Calculations on a Br$_{\mathrm{Se}}$ center in Sn$_2$HfS$_5$Se [No. 156] (1 out of 4) with MACE-MPA-0+D3(BJ) (machine-learned potential) yield a substitution energy of -0.74 eV.
With PET-OMAD-S (machine-learned potential), we obtain for an Al$_{\mathrm{Si}}$ center in HfSiC$_2$ [No. 160] (1 out of 7) a substitution energy of 0.59 eV.
With optB86b-vdW, we obtain for a C$_{\mathrm{N}}$ center in WN [No. 156] (1-in-18 doping, with +1.2% equibiaxial strain parallel to (0001)) (remark: doubtful: it includes the strain energy of another functional's geometry) a substitution energy of -0.37 eV.
With PET-MAD-S 1.6 (machine-learned potential), we obtain for Nb substituting for W (next to 6 Te) in WSeTe [P-6m2] (under -0.5% of biaxial strain in the (0001) plane, 1 in 8) (remark: doubtful: it includes the strain energy of another functional's geometry) a substitution energy of -1.37 eV.
Calculations on S substituting for O (site 4 of 4) in MgZn2O3 [Pmm2] (1 in 24) with MACE-MPA-0+D3(BJ) (machine-learned potential) yield a substitution energy of 2.70 eV.
With RPBE, we obtain for a Pb$_{\mathrm{Sb}}$ center in marcasite-type RuSb$_2$ [No. 58] (1 out of 16) (remark: doubtful) a substitution energy of 1.11 eV.
With DFT (PBEsol), we obtain for a Na$_{\mathrm{Cs}}$ center in Rb$_3$CsH$_4$ [No. 221] (1 out of 4) a substitution energy of 0.22 eV.
Calculations on an Au$_{\mathrm{Pt}}$ center in L10 PtNi [No. 123] (1 out of 16) with PET-OMat-S (machine-learned potential) yield a substitution energy of 0.48 eV.
Calculations on an As$_{\mathrm{Ge}}$ center (next to 6 Li) in HfSrLi$_2$Ge$_2$ [No. 189] (1 out of 12) with PET-OMat-S (machine-learned potential) yield a substitution energy of -0.86 eV.
Calculations on a Sb$_{\mathrm{Si}}$ center in Ni$_2$HfSi$_2$ [No. 139] (1 out of 10) with DFT-LDA (remark: doubtful: it includes the strain energy of another functional's geometry) yield a substitution energy of 1.97 eV.
With DFT-LDA, we obtain for a Se$_{\mathrm{S}}$ center (next to 2 Sn and 1 Zr) in SnZrS$_4$ [No. 10] (1 out of 16) (remark: doubtful: it includes the strain energy of another functional's geometry) a substitution energy of 0.40 eV.
With DFT (PBEsol), we obtain for an Y$_{\mathrm{La}}$ center in TiLaNO$_2$ [No. 24] (1 out of 6) a substitution energy of 0.23 eV.
With SevenNet-0 (machine-learned potential), we obtain for Sc substituting for Mo (site 2 of 2) in Mo3VS8 [Imm2] (1 in 6) (remark: doubtful: it includes the strain energy of another functional's geometry) a substitution energy of -0.33 eV.
With DFT (PBEsol), we obtain for a Zn$_{\mathrm{Fe}}$ center in FeLaSi [No. 129] (1 out of 8) a substitution energy of 0.72 eV.
Calculations on In substituting for Sn (next to 14 Li) in Li7Sn2 [Cmmm] (1 in 8) with r2SCAN meta-GGA yield a substitution energy of 0.85 eV.
Calculations on a Sb$_{\mathrm{Ge}}$ center in SiGe [No. 187] (1-in-18 doping, with +0.8% equibiaxial strain parallel to (0001)) with SevenNet-l3i5 (machine-learned potential) yield a substitution energy of 0.55 eV.